Compound & Space group & System & Theory & Remark & Result \\
\hline
monoclinic FeTi$_{2}$Si$_{2}$(010) surface & #12 & d$_{slab}$ = 5.6 Å & r2SCAN+rVV10 & - & density of states within about 0.2 eV of the Fermi level 0.685 states/eV per atom; spin polarisation near the Fermi level -6.79 %; largest spin moment on one atom 2.558 μB \\
triclinic In$_{5}$AlP$_{4}$Sb$_{2}$ & #1 & arsenic at the phosphorus position (site 2 of 4), 1 out of 8 & PBEsol+D3 & doubtful: it includes the strain energy of another functional's geometry & substitution energy 0.05 eV \\
tetragonal AuCu$_{3}$Zn$_{4}$ & #123 & neutral gold monovacancy, pure-element reservoirs, 32-atom supercell & r2SCAN+SOC & doubtful: it includes the strain energy of another functional's geometry & formation energy 1.14 eV \\
monoclinic Hf$_{3}$CoSi$_{3}$ & #12 & antimony at the silicon position (next to 3 Co, 5 Hf and 1 Si), dopant: Sb, 16.7% & LDA & doubtful: the average over energy may be far from the value at the Fermi level itself, and can even change the other way & density of states within about 0.4 eV of the Fermi level 0.495 states/eV per atom \\
Cr12Fe2Ru & I4/m & - & GGA-PBEsol & - & density of states within about 0.4 eV of the Fermi level 1.119 states/eV per atom; spin polarisation near the Fermi level 10.09 %; largest spin moment on one atom 1.264 μB; energy of mixing from Cr4Ru and Cr4Fe in the I4/m structure 0.944 meV/atom \\
hexagonal La$_{2}$Ni$_{2}$GeSi & #187 & - & MACE-MPA-0 (machine-learned potential) & without LO-TO splitting & highest zone-center phonon 256 cm-1 \\
tetragonal FrAuI$_{2}$Cl & #139 & - & r²SCAN & - & formation energy -1.06 eV/atom \\
rhombohedral Bi$_{2}$Te$_{3}$ & #166 & 2D form, 2 layers thick & SevenNet-0+D3(BJ) (machine-learned potential) & - & cleavage energy 0.42 J/m2 \\
orthorhombic CaMo$_{2}$O$_{4}$ & #74 & chromium at the molybdenum position, 1 out of 8 & PBEsol+SOC & - & net spin moment of the cell 0.015 μB; largest spin moment on one atom 2.645 μB; largest orbital moment on one atom, in size 0.052 μB \\
ordered Sb$_{2}$Se$_{0.5}$Te$_{2.5}$ & - & 2D form & AM05 & - & ionization potential 4.84 eV \\
MgCrFe2B4 & Pmmm & - & HSEsol & - & density of states within about 0.4 eV of the Fermi level 0.158 states/eV per atom; spin polarisation near the Fermi level 8.51 %; largest spin moment on one atom 2.184 μB \\
orthorhombic W$_{2}$RuCuAl$_{4}$ & #25 & neutral aluminum monovacancy (next to 6 Al, 2 Ru and 4 W), simulation box of 32 atoms & r2SCAN+SOC & - & density of states within about 0.4 eV of the Fermi level 0.471 states/eV per atom \\
monoclinic LaN$_{2}$(010) surface & #15 & d$_{slab}$ = 6.1 Å & HSE & - & density of states within about 0.2 eV of the Fermi level 0.170 states/eV per atom \\
monoclinic Ga$_{2}$Al$_{4}$P$_{5}$Se & #8 & dopants far apart & r²SCAN & - & interaction energy of the pair (negative for attraction) 0.116 eV \\
orthorhombic Ga$_{4}$B$_{2}$P$_{4}$SbAs & #21 & - & r²SCAN & - & electron effective mass 0.31 m_e \\
hexagonal Hf$_{6}$CuTe$_{2}$(10-10) surface & #189 & d$_{slab}$ = 6.5 Å & HSE & doubtful: it includes the strain energy of another functional's geometry & surface energy 1.39 J/m2 \\
orthorhombic Sr$_{4}$Mg$_{3}$ & #65 & zinc at the magnesium position, 1 out of 12 & HSE & - & substitution energy 0.18 eV \\
In2Ga2Se3Te & - & sheet & WC & doubtful & electron affinity 4.55 eV \\
RbLiMoO4 & Cc & Pb substituting for Li, 1 in 4 & r²SCAN & doubtful: the cell isn't fully relaxed & net spin moment of the cell 1 μB; largest spin moment on one atom 0.411 μB \\
YSc2Pd4Zn & R-3m & - & PET-OMAD-S (machine-learned potential) & - & lowest optical phonon at the zone centre (negative if imaginary) 52.87 cm⁻¹ \\
In2AsSb & Cm & Ga substituting for In (site 6 of 8), 1 in 24 & HISS+SOC & doubtful: the k-mesh, or the interpolation on it, may be too coarse & theoretical gap between filled and empty levels 0.087 eV \\
Ge3Si2C & P3m1 & Ga substituting for Si (site 1 of 2), 1 in 18 & r2SCAN+D3(BJ) & doubtful & substitution energy 0.13 eV \\
FeCo5 & P-62m & Mn substituting for Fe, 1 in 6 & BEEF-vdW & - & density of states within about 0.4 eV of the Fermi level 1.167 states/eV per atom; spin polarisation near the Fermi level -58.13 %; net spin moment of the cell 64.23 μB; largest spin moment on one atom 2.958 μB \\
cubic MgRhSb & #216 & - & GGA-PBEsol & - & elastic constant C44 38.22 GPa; Poisson's ratio (Hill average) 0.344; longitudinal speed of sound in a polycrystal 4.726 km/s; transverse speed of sound in a polycrystal 2.306 km/s; elastic Debye temperature 285.8 K \\